First-principles data

Calculations on Pt$_2$PdAl in Fmmm, no. 69 with PBEsol yield a Debye temperature derived from elastic moduli of 299.8 K.

Calculations on AgPN$_2$ in I-42d, no. 122 with r²SCAN yield an average volume per atom of 11.0 A^3/atom.

Calculations on triclinic BiLi<sub>2</sub>RbBr<sub>3</sub>Cl<sub>3</sub> in P1, No. 1 (biaxial ε<sub>∥</sub> = -0.5%, (100) plane) with LDA yield a computed energy band gap of 3.39 eV.

With PBEsol+D3(BJ), we obtain for Mg$_5$CdTe$_3$Se$_3$ in Pmm2, no. 25 an average volume per atom of 22.3 A^3/atom.

With PBEsol, we obtain for In$_4$N$_2$PSb in P3m1, no. 156 (-3% biaxial (0001) strain at constant perpendicular cell length) an average in-plane stress (tensile positive) of -5.273 GPa.

With r²SCAN, we obtain for PtRh in Pmmn, no. 59 a calculated density of 17.05 g/cm3, a mean NN distance of 2.687 Å, a lattice constant a of 2.738 Å, a lattice parameter b of 3.858 Å, a unit cell dimension c of 5.494 Å and an avg. NN distance at the Rh site (12 neighbors) of 2.728 Å.

Calculations on TiNb$_3$S$_8$ in R3m, no. 160 with r2SCAN+D3(BJ) (remark: without LO-TO splitting) yield a maximum zone-center phonon frequency (no LO-TO splitting) of 392 cm^-1.

With HSE06, we obtain for In2Ga4AsP3Sb2 in C2 a computed lowest direct band-gap energy E$_{dir}$ of 0.712 eV and a hole effective mass (harmonic mean over directions) of 0.134 mₑ.

With HSE06, we obtain for L12 Pd$_3$Ag (biaxially strained by -1.5% in the (001) plane) a wavenumber of the lowest-lying optical phonon at the Brillouin zone centre (negative if imaginary) of 135.3 cm^-1.

With LDA, we obtain for AgAl$_3$ in Cmcm, no. 63 an average volume per atom of 15.9 A^3/atom.

Calculations on AuCu in P2$_1$3, no. 198 with HSE06 yield a N(E) within ~0.2 eV of E$_F$ of 0.252 states/eV per atom.

Calculations on ordered Cs$_{0.5}$Rb$_{0.25}$K$_{0.25}$F in P2/m, no. 10 with r2SCAN+D3(BJ) yield an ε(0) of 7.1.